First-principles data

## DyMgB5O10 in P2_1/c
HSE06 results
remark: 4f levels left out
calculated minimum direct band gap: 8.12 eV

## U2GeSe in C2/c, (001) face
r2SCAN+D4 results
surface formation energy: 0.99 J/m²

## Ca27SnC27Se8 in P-6m2
B3LYP results
crystallographic density D_x: 2.88 g cm⁻³

## Ta3NbSi2 in Cmmm
r2SCAN results
average formation energy E_f for a vacancy set: 2.78 eV